Li₆TlNbO₆ (space group R3̄m) by r2SCAN => shortest Li–O distance 1.96 Å, shortest Nb–O distance 2.02 Å, shortest Li–Tl distance 2.96 Å
YZrIr (space group Pnma) by r2SCAN => shortest Zr–Ir distance 2.63 Å, shortest Y–Ir distance 2.85 Å
Tl₃La₂HoSe₆ (space group C2/m) by r2SCAN+rVV10 => shortest Ho–Se distance 2.86 Å, shortest La–Se distance 3.00 Å, shortest Tl–Se distance 3.28 Å
ordered CaIn₀.₂₅Ga₀.₇₅ (space group Pmm2) by r2SCAN => NN Ga–Ga separation 2.73 Å, shortest In–Ga distance 2.80 Å, shortest Ca–Ga distance 3.16 Å, shortest Ca–In distance 3.20 Å